revPBE predicts that a (100)-oriented TaIrSi2 surface (space group No. 31) (film thickness 10.3 Å) has a density of states within about 0.2 eV of the Fermi level of 0.431 states/eV per atom.